Simulation summary

According to r2SCAN+U, CoRh2TiO6 [R3, no. 146] has a shear modulus G of 76.1 GPa, a Young's modulus E of 205 GPa, a Poisson's ratio σ of 0.35, a density ρ of 6.50 g/cm^3, a bulk modulus B of 223 GPa and a universal anisotropy index (5G_V/GR + KV/KR − 6) of 0.45.